Simulation summary

At the LDA level, PtAuZn2Ge2 (R3m) shows a density of states N(E) averaged over approximately E_F ± 0.2 eV of 0.341 states/eV per atom.
According to RPBE, ReNiBi (F-43m) has an elastic stiffness coefficient c12 of 88.16 GPa, an elastic stiffness coefficient c44 of 15.92 GPa, a largest on-site spin moment of 2.485 Bohr magnetons, a polycrystalline Poisson's ratio ν (Hill average) of 0.405, a polycrystalline longitudinal elastic wave velocity v_l of 3.382 km/s and a shear sound speed (polycrystalline) of 1.351 km/s.